Simulation summary

HCl-modified H:Si₀.₅Ge₀.₅(100)-(2×1) (1.6 added HCl/nm², originally one H per dimer atom), recoil ejection of GeH2 from the surface, kick along the outward normal to the group GeH2 as a whole, which has 1 Ge-Ge and 1 Ge-Si bonds to the surface and whose Ge lies 1.82 Å below the highest atom, 1.22 nm² cell at 0 K, one trajectory after a recoil of 5.786 eV / r²SCAN molecular dynamics / restoring force on GeH₂ at 13.99 fs 2.67 eV/Å / restoring force on GeH₂ at 29.39 fs 3.21 eV/Å / restoring force on GeH₂ at 49.17 fs 2.89 eV/Å / restoring force on GeH₂ at 76.61 fs 1.21 eV/Å / restoring force on GeH₂ at 117.66 fs 0.09 eV/Å / restoring force on GeH₂ at 166.52 fs 0.14 eV/Å